Task: estimate the perturbation theory (r2SCAN) result for CsInAs4 [C2] (temperature: 600, bands: hse06, carriers: electrons, doping: 19).
Answer: electronic contribution to the dielectric constant as entered in AMSET 8.0

Q: What does r2SCAN give for the (101) face of Cu12ZnAl2GeS16 [I-42m, #121]?
A: The surface energy γ is 0.59 J m⁻².

Task: estimate the r2SCAN result for LiGa2TaN4 [Pc, #7].
Answer: crystallographic density D_x 6.63 g/cc, energy relative to the most stable decomposition products 100 meV/atom and cohesive energy 5.16 eV per atom

Q: What does Ziman's formula (on r2SCAN's electron-phonon coupling, with PBEsol's spin-orbit correction) give for HfZrC2 [R-3m] (spin-orbit: if heavy)?
A: The d ln ρ_e-ph/dT at room temperature (r2SCAN, SOC-corrected where applicable) is 0.508 % per K.

Q: What does HSE06 give for HoNbO3 [Ima2] (temperature: 300)?
A: The κ_L,c (300 K, BTE, HSE06) is 28.45 W/(m K).

Q: What does r2SCAN give for Ca2Ru2O7 [Ima2]?
A: The crystallographic density D_x is 4.91 g/cc, the energy relative to the most stable decomposition products is -6 meV/atom and the cohesive energy is 5.31 eV per atom.

Q: What does r2SCAN+rVV10 give for Be5Al13C4N11 [P3m1]?
A: The crystallographic density D_x is 3.11 g/cc, the energy relative to the most stable decomposition products is 33 meV/atom and the cohesive energy is 5.78 eV per atom.

Q: What does r2SCAN give for Pb2Cu2Sn2Se3S2 [C2/m, #12]?
A: The E_f is -0.41 eV per atom.